Computed values

compound; space group; case; theory; remark; result
monoclinic O2Zr; -; magnesium-for-zirconium substitution paired with a chlorine-for-oxygen substitution (MgZr–ClO), charge 0, spin 1/2, on the O site with 3 Zr at a mean 2.09 Å, about C1 symmetry, nucleus: Zr with 7 O at 2.05 to 2.33 Å, 2.15 Å from the atom with the most spin; PBEsol on HSE06 geometries; this charge is never the stable one; "CQ(⁹¹Zr) 24.2 MHz; N↑ − N↓ in the atom's Voronoi cell -0.009 electrons"
ordered Hf0.5Zr0.5O2; Pc; tantalum-for-hafnium substitution paired with an aluminum-for-hafnium substitution (TaHf–AlHf), polar orthorhombic phase, Hf and Zr in alternate (001) planes, charge -1, spin 1/2, about C1 symmetry, nucleus: Zr with 7 O at 2.02 to 2.31 Å, 3.43 Å from the atom with the most spin; r2SCAN on HSE06 geometries; not checked against measurements; CQ(⁹¹Zr) -26.6 MHz